Q: What does rev-vdW-DF2 give for the reaction RuHOF3* + H* → RuOF3* + H2* on Ru(0001) (remark: further bonds break past the saddle)?
A: The Ru-H distance in the transition state (breaking bond) is 2.98 Å, the H-H distance in the transition state (forming bond) is 1.15 Å, the magnitude of the transition state's imaginary frequency (rigid slab) is 750 cm-1, the net Bader charge on the adsorbate in the transition state is -1.52 e and the zero-point correction to the forward barrier is -0.08 eV.